First-principles data

Calculations on the Pt5Zn (110) surface (P4/mmm) (9.7-Å-thick slab) with DFT-PBEsol (remark: doubtful) yield a N(E) within ~0.2 eV of E_F of 1.234 states/eV per atom. With rVV10, we obtain for Cd replacing Ni in CdI2-type nickel dioxide (16.7% Cd-doped) a total spin magnetic moment of the cell of 2 μ_B and a maximum local spin moment of 0.234 μ_B. Calculations on neutral antisite In on the Ti sublattice (15-fold site) in Ti3InN (Cmmm) (30-atom host supercell) with hybrid DFT (HSE06) yield a N(E) within ~0.4 eV of E_F of 0.471 states/eV per atom. With hybrid DFT (HSE06), we obtain for a neutral B vacancy defect in Ir3InB (Pm-3m) (40-atom host supercell) a N(E) within ~0.4 eV of E_F of 0.296 states/eV per atom. Calculations on the NbNiSn (110) surface (F-43m) (12.6-Å-thick slab) with hybrid DFT (HSE06) yield a theoretical band-gap energy of 0.00 eV. Calculations on a neutral Se vacancy defect (site 2 of 2) in ordered GeS0.4Se0.4Te0.2 (Cm) (30-atom simulation cell, with respect to the elemental phases) with DFT-PBEsol (remark: doubtful: the cells may differ in a second way, such as a distortion that only some of them made, so their differences needn't come from the stated change) yield an energy of formation of 2.17 eV. With DFT-PBEsol, we obtain for Ti replacing Zr (site 2 of 2) in CaZr3N4 (P63/mmc) (1 in every 18 substituted) a N(E) within ~0.4 eV of E_F of 0.256 states/eV per atom. Calculations on ordered In2BiSe0.5S3.5 (Cm) with SevenNet-0 (machine-learned potential) yield a Voigt–Reuss–Hill shear modulus of 8.97 GPa, an isotropic Young's modulus in the Voigt–Reuss–Hill (VRH) scheme of 25.36 GPa, a maximum zone-centre vibrational frequency of the computational cell of 242.1 cm^-1, a ν_VRH of 0.414, a polycrystalline longitudinal sound velocity of 3.442 km s⁻¹ and a S-wave velocity of the polycrystalline material of 1.320 km s⁻¹. Calculations on a neutral P vacancy defect (site 4 of 4) in ordered Ga0.125Al0.875P0.5As0.5 (P1) (32-atom simulation cell, with respect to the elemental phases) with MACE-MPA-0 (machine-learned potential) yield an energy of formation of 3.25 eV. With vdW-DF-C09, we obtain for the TiMn2Ga5 (100) surface (I4/mmm) (7.6-Å-thick slab) (remark: doubtful: it includes the strain energy of another functional's geometry) a γ_surf of 1.77 J/m^2. Calculations on a neutral C vacancy defect in ordered V2In0.5Al0.5C (P-6m2) (32-atom simulation cell, with respect to the elemental phases) with DFT-PBEsol yield an energy of formation of 2.79 eV. With DFT-PBEsol, we obtain for Ta3TiVC5 (I4mm) (remark: without LO-TO splitting) a highest phonon wavenumber at q = 0 (without LO–TO splitting) of 757 cm^-1. With AM05, we obtain for a 2D slab of TaMn2S6 a N(E) within ~0.4 eV of E_F of 0.409 states/eV per atom, a spin polarization near the Fermi level of -47.99 % and a maximum local spin moment of 2.356 μ_B. Calculations on the (001) surface of Ta3W4 (I4/mmm) (11.3 Å film) with DFT-PBEsol yield a γ_surf of 3.57 J/m^2. With DFT (LDA), we obtain for the AlSn4 (001) surface (Ccce) (6.6-Å-thick slab) (remark: doubtful: it includes the strain energy of another functional's geometry) a γ_surf of 0.60 J/m^2. Calculations on neutral antisite Ge on the Ni sublattice in NiGe2 (nickel digermanide) (Fm-3m) (24-atom host supercell) with DFT (r2SCAN) yield an avg. 1NN radial relaxation around the defect (+ outward, − inward) of 0.139 Å and a maximum displacement of a host atom from its unrelaxed position of 0.139 Å.